Computed values

ZrCo5NiGe6 (Cmm2, orthorhombic), +2% biaxial strain in the (010) plane, other dimensions held
functional: DFT (r2SCAN)
average distance from each atom to its closest neighbor: 2.479 Å
shortest Ge–neighbor distance in the first coordination shell: 2.445 Å
longest Ge–X distance (X = first-shell neighbor): 2.695 Å

Au2ZnGa3 (P-4m2)
functional: PBEsol+D3(BJ)
DOS within ~0.4 eV of EF: 0.336 states/eV per atom